Calculated properties

KHgSbS3 (C2/c) was studied in r²SCAN, where its bulk modulus equals 17 GPa. The (112) surface of Zr2Ni2Cu (Immm) (no spin) was studied in r²SCAN, where its vacuum work function equals 3.9 eV. Ag2HgGeTe3Se (Cm) was studied in HSE06 with spin-orbit coupling, where its offset of the lowest direct bandgap above the fundamental bandgap (HSE06 hybrid functional with spin–orbit interaction) equals 0.00 eV and its SOC-induced band gap narrowing (HSE06) equals 0.18 eV. Within DD-r²SCANH with spin-orbit coupling, CuZn2AlSe4 (I-42m) is found to have an excess of the smallest direct bandgap over the fundamental bandgap at the DD-r2SCANH level of 0.00 eV. The (2 1 1) surface of beta′-AgZn (Pm-3m) was studied in r²SCAN, where its specific surface energy equals 1.0 J/m^2. Within HSE06, Ba2CuO2Cl (R-3m) is found to have a computed minimum direct energy gap of 3.95 eV, a density of 4.47 g cm⁻³ and an energy above the convex hull of competing phases of -71 meV per atom. Within r²SCAN, with independent particles, LuNi2O4 (Fd-3m) is found to have a film extinction coefficient at 248 nm of 0.82 and a n (film, λ = 248 nm) of 2.42. Within the Bethe-Salpeter equation for an X-ray absorption spectrum (on r²SCAN's bands), erbium pyrosilicate (P21/c) (remark: at one of O's 4 sites) is found to have a Bethe–Salpeter O 1s photoabsorption cross section at the lowest-energy peak of 1.48 Mb.